Simulation summary

Formula, Case, Functional, Longest distance from Ti to its first shell of neighbours [Å], Mean transverse strain [%]
β-TiCu3, uniaxial strain ε = -0.5% along [100], r2SCAN meta-GGA, 2.699, 0.122